Calculated properties

Q: What does rev-vdW-DF2 give for the band of the wag of CH2 bonded to C and N (mixed with the umbrella of CH3 bonded to C; 2 modes per cell) at the reacting site before the step O-H* + O-Hf(NEtMe)3* → (O)2Hf(NEtMe)2* + HNEtMe (earlier: Hf(NEtMe)4 binds at O-H and loses NEtMe as HNEtMe) on amorphous SiO₂ with a surface OH density of 4.1 nm⁻² (1.5 nm² cell) (remark: not checked against measurements; one small patch, and a learned potential made the glass)?
A: The infrared intensity (per cell, field normal to the surface) is 14 km/mol.

Q: What does r2SCAN give for Ti substituting for Ni at the Σ3 (111)[1-10] symmetric tilt grain boundary in CsCl-type NiAl (most stable site, one solute atom per 0.57 nm²)?
A: The shortest Ti-Al distance from the solute is 2.60 Å, the shortest Ti-Ni distance from the solute is 2.64 Å, the Bader charge of the Ti solute is 1.09 e, the Hirshfeld magnetic moment of the Ti solute is 0.00 μB and the Voronoi volume of the Ti solute is 12.9 Å³.

Task: estimate the a mean-field microkinetic model on RPBE//rev-vdW-DF2 (worse than guessing on published processes) result for thermal ALD of Mo on Mo(110) from Mo(C6H6)(CO)3, then H2O2 (doses: 10 Pa for 2 s then 100 Pa for 10 s, with 5 s purges) (remark: this model missed its lab check; the model has no sink for the precursor's carbon, so any that stays limits growth; no sign that the precursor is stable; saturation is unsure, as dense layers rebuild the surface; near this end, growth that counts as self-limited may still rise with the dose).
Answer: highest temperature of the ALD window (scanned from 50 to 400 °C) 175 °C

Task: estimate the rev-vdW-DF2 result for SiHI₂* dissociation to SiI₂* and H* on NiSi(010) with mixed Ni/Si termination (indexed with b < a < c) (remark: the barrier may be far too high, as the path may not begin at the reactant's lowest pose).
Answer: Si-H distance in the transition state (breaking bond) 2.03 Å, magnitude of the transition state's imaginary frequency (rigid slab) 363 cm-1, net Bader charge on the adsorbate in the transition state -0.68 e and zero-point correction to the forward barrier -0.05 eV

Q: What does RPBE//r²SCAN+rVV10 give for a neutral In atom on Si's site in clean Si(001)-(2×1) (2.36 nm² cell) (remark: r2SCAN+rVV10 missed its lab check; may include the trapping of the dopant's carrier)?
A: The segregation energy from the ninth atomic layer to the top atomic layer (negative if favourable) is -1.61 eV, the segregation energy from the ninth atomic layer to the second atomic layer (negative if favourable) is -0.94 eV, the segregation energy from the ninth atomic layer to the third atomic layer (between the dimer rows) (negative if favourable) is -0.49 eV, the segregation energy from the ninth atomic layer to the third atomic layer (under a dimer row) (negative if favourable) is -0.86 eV, the segregation energy from the ninth atomic layer to the fourth atomic layer (between the dimer rows) (negative if favourable) is -0.31 eV and the segregation energy from the ninth atomic layer to the sixth atomic layer (negative if favourable) is -0.07 eV.

Task: estimate the r²SCAN+rVV10 result for a free-standing (011) film of 8 cation layers cut from polar orthorhombic (Pca21) Hf0.5Zr0.5O2 (polar axis c, Hf and Zr in alternate planes, 1×2 cell, with 3 × (OH⁻ added on the positive face and H⁺ added on the negative face) per 75 Å² cell) (remark: not checked against measurements; it may have no barrier to the lower form; only metastable).
Answer: change from the bulk in the spacing between cation layers 1 and 2 (counted from the polarization's positive face) -18.3 %, change from the bulk in the spacing between cation layers 2 and 3 (counted from the polarization's positive face) 5.3 %, change from the bulk in the spacing between cation layers 3 and 4 (counted from the polarization's positive face) -3.8 %, change from the bulk in the spacing between cation layers 4 and 5 (counted from the polarization's positive face) -1.1 %, change from the bulk in the spacing between cation layers 5 and 6 (counted from the polarization's positive face) 0.1 % and change from the bulk in the spacing between cation layers 6 and 7 (counted from the polarization's positive face) 0.4 %

Q: What does r2SCAN give for an O atom (bonded to 3 In; 3.14 Å from the defect) at an O vacancy holding two H (charge +2; as one H on metal and a hydroxyl; the missing O was bonded to 3 In and 1 Ga; nearest metals In at 2.2 Å, In at 2.2 Å, In at 2.3 Å, Ga at 2.4 Å and In at 3.1 Å) in a-In–Ga–Zn–O with cation ratio In:Ga:Zn = 4:1:1 (remark: not checked against measurements; a learned potential made the glass; without the cell's charged background, about 0.2 eV higher per unit of positive charge; with the core hole its sign may differ)?
A: The initial-state O 1s binding-energy shift (relative to its element's mean in the defect-free film) is -0.32 eV and the initial-state O 1s binding-energy shift (relative to the same atom without the defect) is 0.15 eV.

Task: estimate the HSE06 on r²SCAN geometries result for an O atom (bonded to 2 In and 2 Zn; 3.77 Å from the defect) at an O vacancy holding one H (charge -1; as H on metal; the missing O was bonded to 2 Ga and 2 Zn; nearest metals Ga at 1.3 Å, Zn at 1.8 Å, Zn at 2.0 Å, Zn at 3.1 Å and Ga at 3.6 Å) in a-In–Ga–Zn–O with cation ratio In:Ga:Zn = 1:3:6 (remark: such values missed their lab check; a learned potential made the glass; metals trap two of the electrons, and in HSE06 such forms are almost never as stable as charge +1; includes a lasting rearrangement of the glass).
Answer: quadrupole coupling C_Q of ¹⁷O 3.37 MHz

Task: estimate the transition-state theory on optB88-vdW//r²SCAN+rVV10 result for tris(dimethylamino)silane adsorbed on a full inhibitor layer of aniline (bound by aniline → C6H6N* + ½ H2; 1.9 per nm²), less one molecule per cell, on bare Ru(0001) slab (1.57 nm² cell, gas at 10 Pa) (remark: not checked against measurements; with estimated vibrations).
Answer: log10 of the equilibrium fractional coverage by the intact molecule, ignoring reactions (250 °C) -4.8

Q: What does LAK on r²SCAN geometries give for an O atom (bonded to 1 In, 1 Ga and 1 Zn at 1.86 to 2.15 Å) in a-In–Ga–Zn–O with cation ratio In:Ga:Zn = 1:2:1 (defect-free, quenched sample 1) (remark: such values missed their lab check; a learned potential made the glass)?
A: The quadrupole coupling C_Q of ¹⁷O is 5.43 MHz.

Q: What does detailed balance with unit sticking on r²SCAN+rVV10//rev-vdW-DF2 give for Al(CH₃)₂Br adsorbed on the Al-terminated Al₃Ta(110) surface (remark: the same calculation in rev-vdW-DF2 missed its lab check on binding energies)?
A: The log10 of the desorption rate constant in s⁻¹ (200 °C) is 0.3, the log10 of the desorption rate constant in s⁻¹ (300 °C) is 3.4 and the log10 of the desorption rate constant in s⁻¹ (400 °C) is 5.5.

Task: estimate the HSE06 on r²SCAN geometries result for an O atom (bonded to 4 In; 3.82 Å from the defect) at an O vacancy (charge 0; the missing O was bonded to 3 In; nearest metals In at 1.9 Å, In at 2.4 Å, In at 3.1 Å, In at 3.7 Å and In at 3.8 Å) in a-In₂O₃ (remark: such values missed their lab check; a learned potential made the glass; the structure isn't a minimum in HSE06; it may ionize in a larger cell; includes a lasting rearrangement of the glass; the sign means little, as η is near 1).
Answer: quadrupole coupling C_Q of ¹⁷O -2.75 MHz

Q: What does DD-r²SCAN give for O-site As (As_O) in β-Ga₂O₃ (on the O site with 3 Ga neighbours at a mean 1.87 Å, net spin 0 μB at charge +1 and 1 μB at charge 0, in a metastable form at charge 0) (remark: one charge is never the lowest (negative U); such values missed their lab check)?
A: The relaxation energy (charge +1, from the geometry of charge 0) is 1.89 eV, the Huang Rhys factor (charge +1, from the geometry of charge 0) is 35, the effective phonon energy (charge +1, along the +1/0 configuration coordinate) is 50 meV and the effective phonon energy (charge 0, along the +1/0 configuration coordinate) is 31 meV.

Q: What does optB86b-vdW give for AbA/BcB/AbA/CaC/AbA-stacked 5-layer WS₂ (sites lettered from the bottom, anions in capitals) (remark: not checked against measurements)?
A: The lattice constant (fixed at the lone layer's) is 3.168 Å, the interlayer binding energy (per interface) is 25.10 meV/Å², the electrostatic potential step (vacuum above minus below) is 0.4 mV and the out-of-plane 2D polarization (positive upward) is 0.004 pC/m.

Q: What does r²SCAN on r²SCAN+rVV10 geometries give for substitutional Pb_Hf defect at the (010) 180° domain wall of Pca2_1 Hf₀.₅Zr₀.₅O₂ (with the tetragonal pattern reversed and the polar layers in register, which is locally Pbca, cations ordered in planes that alternate along c, charge 0, defect at (0, 0, 0) of the non-polar parent's cell, one defect per 53 Å² of wall) (remark: not checked against measurements)?
A: The binding energy to the wall (positive if they attract) is 0.016 eV and the size of its energy difference between the two domains is 0.001 eV.

Task: estimate the harmonic transition-state theory on rev-vdW-DF2 result for the reaction cyclo[CCHCHCHCH]* → CHCHCHCHC* on Si-terminated C54-TiSi2(111) (remark: this method missed its lab check on barriers; the surface itself rearranges).
Answer: log10 of the forward rate constant in s⁻¹ (200 °C) -0.6, log10 of the forward rate constant in s⁻¹ (300 °C) 1.9, log10 of the forward rate constant in s⁻¹ (400 °C) 3.7 and log10 of the backward rate constant in s⁻¹ (300 °C) 0.8